First-principles data

formula & system & theory & shortest O–Si bond length at the defect [Å] \\
\hline
α-quartz silicon dioxide & native O interstitial ($\mathrm{O_{i}}$), charge -1, C1 symmetry & HSE06 at r2SCAN's lattice & 1.705 \\